Calculated properties

Crystal & Space group & Case & Method & Remark & Isotropic ⁶³Cu HFCC [MHz] \\
\hline
wurtzite ZnO & P63mc & Al on Zn's site next to Cu on Zn's site, charge +1, spin 1/2, about Cs symmetry, nucleus: Cu with 4 O at 1.92 to 2.18 Å, part of the defect and with the most spin & r²SCAN on HSE06 geometries & transition-metal guests' couplings missed their lab check; much of the isotropic part may be the PAW potential's error; the orbital term is left out, and may be large & -219 \\
low quartz (silicon dioxide) & - & Hf on the Si site next to a Cu interstitial defect (Hf_Si–Cu_i), charge +2, spin 1/2, about C1 symmetry, nucleus: Cu with 4 O at 1.89 to 2.24 Å, part of the defect and with the most spin & PBEsol on HSE06 geometries & transition-metal guests' couplings missed their lab check; much of the isotropic part may be the PAW potential's error; the orbital term is left out, and may be large & 82.3 \\